When O2 adsorbed on α-cristobalite SiO2(101) with 2.4 OSiMe3 and 2.4 OH per nm² (coverage 0.61 per nm², intact) is calculated with r2SCAN+rVV10 (remark: one of several forms of this termination; at best metastable, as a reacted form is lower in r2SCAN+rVV10), the closest nonbonded contact between adsorbate O and surface H is 2.68 Å and the largest O-O bond length change, adsorbed minus free molecule is 0.000 Å.
When Hf(MeCp)2Me(OMe) adsorbed on β-Si3N4(0001) with 6.0 F and 6.0 NH per nm² (coverage 0.67 per nm², intact) is calculated with r2SCAN+rVV10, the closest nonbonded contact between adsorbate O and surface H is 2.38 Å, the maximum adsorption-induced Hf–C bond length change is -0.032 Å and the maximum adsorption-induced Hf–O bond length change is 0.026 Å.